the reaction CH3* → CH2* + H* on Si-terminated NbSi2(10-12) precovered with 11.7 Si per nm², 1.53 nm² cell; RPBE//rev-vdW-DF2 (remark: the layer has a lower arrangement that the search missed); activation barrier from the adsorbed reactant 1.82 eV; reverse activation barrier from the separately adsorbed products 1.89 eV; energy of the transition state less that on the clean surface, both relative to the gas 0.59 eV